Crystal & Space group & System & Method & Remark & Result \\
\hline
Rh4CuZnGa2 & P4/mmm & In substituting for Ga (site 2 of 2), 1 in 8 & HSE06 hybrid DFT & doubtful: it includes the strain energy of another functional's geometry & substitution energy 0.88 eV \\
Ir$_3$NiSi$_2$ & P$\bar{4}$m2 & As dopant on a Si site, 1 out of 8 & optB86b-vdW & - & density of states within about 0.4 eV of the Fermi energy 0.593 states/eV per atom \\